Simulation summary

With r²SCAN+rVV10 with HSE06 band edges, we obtain for trigonal lanthanum oxide (0001) with a ScPt(110) overlayer, lattice match 2 (remark: this method failed a lab check: a barrier's change between two metals on one substrate) an electron barrier of 1.37 eV and a hole barrier of 3.90 eV.
Calculations on aluminum arsenide (110) with a Cr₃C(010) overlayer with r²SCAN+rVV10 with HSE06 band edges (remark: this method failed a lab check: a barrier's change between two metals on one substrate) yield an electron barrier of 0.687 eV and a hole barrier of 1.29 eV.
With r²SCAN+rVV10 with HSE06 band edges, we obtain for Cu₃VS₄(110) with a VIr₃(110) overlayer (remark: this method failed a lab check: a barrier's change between two metals on one substrate) an electron barrier of 0.431 eV and a hole barrier of 1.57 eV.
Calculations on R-3m PtTe(0001) on F-43m GaAs(111)B with r²SCAN+rVV10 with HSE06 band edges (remark: this method failed a lab check: a barrier's change between two metals on one substrate) yield an electron barrier of 1.31 eV and a hole barrier of 8.74e-05 eV.
With r²SCAN+rVV10 with HSE06 band edges, we obtain for the cobalt disilicide (110)/1L molybdenum disulfide junction (remark: this method failed a lab check: a barrier's change between two contacts, against spectra) an electron barrier of 0.553 eV and a hole barrier of 1.53 eV.
With r²SCAN+rVV10 with HSE06 band edges, we obtain for Fm-3m Pb(111) on Fddd Ag2SO4(001) (remark: this method failed a lab check: a barrier's change between two metals on one substrate) an electron barrier of 1.10 eV and a hole barrier of 2.06 eV.
Calculations on tetragonal hafnium oxide (001) with a Ti₃AlN(100) overlayer with r²SCAN+rVV10 with HSE06 band edges (remark: this method failed a lab check: a barrier's change between two metals on one substrate) yield an electron barrier of 1.20 eV and a hole barrier of 5.10 eV.
With r²SCAN+rVV10 with HSE06 band edges, we obtain for the B-type pentoxide-structured niobium pentoxide (100)–palladium(111) interface an electron barrier of 0.695 eV.
With r²SCAN+rVV10 with HSE06 band edges, we obtain for I4/mcm Ta5Si3(211) on R-3m MgB9N(10-11) (remark: this method failed a lab check: a barrier's change between two metals on one substrate) an electron barrier of 0.912 eV and a hole barrier of 1.44 eV.
Calculations on P63/mmc Lu(0001) on P-3m1 CaMg2Sb2(0001) with r²SCAN+rVV10 with HSE06 band edges (remark: this method failed a lab check: a barrier's change between two metals on one substrate) yield an electron barrier of -0.0160 eV and a hole barrier of 1.19 eV.
Calculations on Fm-3m Al(110) on Cmc21 Sr2Nb2O7(010) with r²SCAN+rVV10 with HSE06 band edges (remark: this method failed a lab check: a barrier's change between two metals on one substrate) yield an electron barrier of -0.125 eV and a hole barrier of 4.18 eV.
Calculations on amorphous Hf0.6Ga0.4O1.8 on 4H-SiC with r²SCAN with hybrid band edges (remark: a learned potential made the glass; this method failed a lab check: barrier for electrons) yield an electron barrier of 0.288 eV.
Calculations on BiGaO₃(001) with a ScPt(110) overlayer with r²SCAN+rVV10 with HSE06 band edges (remark: this method failed a lab check: a barrier's change between two metals on one substrate) yield an electron barrier of 0.363 eV and a hole barrier of 2.58 eV.
Calculations on P63/mmc Ru(10-10) on Pc Ag2ZnSiS4(010) with r²SCAN+rVV10 with HSE06 band edges (remark: this method failed a lab check: a barrier's change between two metals on one substrate) yield an electron barrier of 1.54 eV and a hole barrier of 1.44 eV.
Calculations on germanium(110) with a TmAu(110) overlayer with r²SCAN+rVV10 with HSE06 band edges (remark: this method failed a lab check: a barrier's change between two metals on one substrate; 4f levels left out) yield an electron barrier of 0.719 eV and a hole barrier of -0.0481 eV.
With r²SCAN+rVV10 with HSE06 band edges, we obtain for barium oxide (100) with a NbRu(101) overlayer (remark: this method failed a lab check: a barrier's change between two metals on one substrate) an electron barrier of 0.0864 eV and a hole barrier of 3.14 eV.
With r²SCAN+rVV10 with HSE06 band edges, we obtain for ferroelectric orthorhombic zirconia(110) with a SrMg(110) overlayer (remark: this method failed a lab check: a barrier's change between two metals on one substrate) an electron barrier of 0.702 eV and a hole barrier of 4.80 eV.
With r²SCAN+rVV10 with HSE06 band edges, we obtain for dicalcium germanide (001) with a tantalum disilicide (101̄1) overlayer (remark: this method failed a lab check: a barrier's change between two metals on one substrate) an electron barrier of 0.344 eV and a hole barrier of 0.351 eV.
Calculations on the titanium nitride (100)/1L MoSSe (S side down) junction with r²SCAN+rVV10 with HSE06 band edges (remark: this method failed a lab check: a barrier's change between two contacts, against spectra) yield an electron barrier of 0.135 eV and a hole barrier of 1.81 eV.
With r²SCAN+rVV10 with HSE06 band edges, we obtain for Sm₂O₂Se(011̄1) with a Zr₅Al₃C(101̄1) overlayer (remark: this method failed a lab check: a barrier's change between two metals on one substrate; 4f levels left out) an electron barrier of 0.868 eV and a hole barrier of 2.10 eV.
With r²SCAN+rVV10 with HSE06 band edges, we obtain for CZTSe(100) with a platinum silicide (100) overlayer (remark: this method failed a lab check: a barrier's change between two metals on one substrate) an electron barrier of 0.259 eV and a hole barrier of 0.504 eV.
Calculations on Pm-3m TiRu(110) on Fm-3m ZrO2(111) with r²SCAN+rVV10 with HSE06 band edges (remark: this method failed a lab check: a barrier's change between two metals on one substrate) yield an electron barrier of 1.23 eV and a hole barrier of 3.76 eV.
Calculations on Ag₂BaSnSe₄(001) with a silver(111) overlayer with r²SCAN+rVV10 with HSE06 band edges (remark: this method failed a lab check: a barrier's change between two metals on one substrate) yield an electron barrier of 0.595 eV and a hole barrier of 0.277 eV.
Calculations on the titanium ditelluride/1L tin selenide junction with r²SCAN+rVV10 with HSE06 band edges (remark: this method failed a lab check: a barrier's change between two contacts, against spectra) yield an electron barrier of 1.41 eV and a hole barrier of 0.140 eV.